crystal  symmetry  method  magnetic moment [μB per atom]
trigonal Ba1 Fe1 H8 Mg2  P-3m1  DFT (r2SCAN)  0.00
FeZrSbO6  P312  r2SCAN+U  0.00
KNiSe  Pnma  DFT (r2SCAN)  0.00
tetragonal La1 N2 Pa1 Te1  I4mm  DFT-PBE  0.00
monoclinic F4 O2 Pb2 Te1  C2/m  r2SCAN+rVV10  0.00
monoclinic gallium tantalate  P21  r2SCAN+rVV10  0.00
orthorhombic Cu2 Li2 O3  Immm  DFT (r2SCAN)  0.00
triclinic Li2 O4 Ti1 V1  P-1  DFT (r2SCAN)  0.00
orthorhombic Cs2 K1 O6 Os1  Fmm2  hybrid DFT (HSE06)  0.10
orthorhombic Ca1 Co3 O5  Cmcm  r2SCAN+U  0.00
SrNi4P2  P42/mnm  DFT (r2SCAN)  0.00
cubic Cs2 H6 La1 Li1  Fm-3m  DFT (r2SCAN)  0.00